DFT results

We ran r2SCAN on a (001)-oriented surface of monoclinic Ru5Os3PdPt intermetallic in Pm (remark: on the Pd side of (001), next to Pd) and found that its r2SCAN activation energy for dissociation of adsorbed H2 is 0.10 eV, its energy of dissociatively adsorbed H2 with adjacent fragments, using the r²SCAN functional is -0.68 eV and its r2SCAN TS energy for H2 dissociation relative to the gas-phase molecule and clean surface is -0.01 eV. When a (001)-oriented surface of monoclinic NiCu16ZnGe6 (nickel copper zinc germanide) in Pm is calculated with r2SCAN (remark: on the NiCu2Ge3 side of (001), next to Ni), the r2SCAN activation energy for dissociation of adsorbed H2 is 0.32 eV and the r2SCAN TS energy for H2 dissociation relative to the gas-phase molecule and clean surface is -0.09 eV. We ran r2SCAN on the (001) surface of Ni26Bi15S16 in P1 (remark: on the NiS2 side of (001), next to Ni) and found that its r2SCAN activation energy for dissociation of adsorbed H2 is 0.04 eV, its energy of dissociatively adsorbed H2 with adjacent fragments, using the r²SCAN functional is -0.68 eV and its r2SCAN TS energy for H2 dissociation relative to the gas-phase molecule and clean surface is -0.54 eV. When a (110)-oriented surface of cubic Rh4Zr3Te4 (rhodium zirconium telluride) in P-43m is calculated with r2SCAN (remark: on (110), next to Rh), the r2SCAN activation energy for dissociation of adsorbed H2 is 0.05 eV, the r2SCAN TS energy for H2 dissociation relative to the gas-phase molecule and clean surface is -0.61 eV and the energy of dissociatively adsorbed H2 with adjacent fragments, using the r²SCAN functional is -0.70 eV. We ran r2SCAN on a (11-20)-oriented surface of rhombohedral RhPd3ZnIn3 intermetallic in R-3m (remark: on the RhPdZnIn side of (11−20), next to Rh) and found that its r2SCAN activation energy for dissociation of adsorbed H2 is 0.01 eV, its r2SCAN TS energy for H2 dissociation relative to the gas-phase molecule and clean surface is -0.36 eV and its energy of dissociatively adsorbed H2 with adjacent fragments, using the r²SCAN functional is -0.55 eV. When the (001) surface of Nb3Si5As in C2 is calculated with r2SCAN (remark: on the NbSi2 side of (001), next to Nb and Si), the r2SCAN activation energy for dissociation of adsorbed H2 is 0.31 eV, the r2SCAN TS energy for H2 dissociation relative to the gas-phase molecule and clean surface is -0.23 eV and the energy of dissociatively adsorbed H2 with adjacent fragments, using the r²SCAN functional is -0.40 eV. When a (001)-oriented surface of tetragonal LaMo2Si2C in P4/mmm is calculated with r2SCAN (remark: on (001), next to La and Si), the r2SCAN activation energy for dissociation of adsorbed H2 is 0.06 eV, the r2SCAN TS energy for H2 dissociation relative to the gas-phase molecule and clean surface is -0.17 eV and the energy of dissociatively adsorbed H2 with adjacent fragments, using the r²SCAN functional is -1.14 eV. When the (310) surface of La5InSe4 in I4/m is calculated with r2SCAN (remark: on (310), nearest to In and La), the r2SCAN activation energy for dissociation of adsorbed H2 is 0.80 eV, the energy barrier for dissociating gaseous H2 on the surface (r²SCAN) is 0.62 eV and the r2SCAN TS energy for H2 dissociation relative to the gas-phase molecule and clean surface is 0.62 eV.